Computed values

Calculations on 5-atom Sn cluster on the Ir(111) surface (lowest flat-lying form) with r2SCAN+rVV10 yield a r_min(Sn-Sn) within the cluster of 3.20 Å, a shortest bond length to surface Ir of 2.64 Å, a q_B(cluster) of 2.76 e, a μ_spin(cluster), Hirshfeld of 0.0 Bohr magnetons and a cluster/support interaction energy with the isolated cluster kept at its adsorbed geometry (positive for attraction) of 17.52 eV.
With r2SCAN+rVV10, we obtain for a cluster of 3 Sn atoms on W(110) precovered with 0.5 ML of O at threefold sites in a (2×1) pattern (lowest flat-lying form) a r_min(Sn-Sn) within the cluster of 2.98 Å, a shortest bond length to surface O of 2.39 Å, a q_B(cluster) of 0.95 e, a μ_spin(cluster), Hirshfeld of 0.0 Bohr magnetons and a cluster/support interaction energy with the isolated cluster kept at its adsorbed geometry (positive for attraction) of 6.74 eV.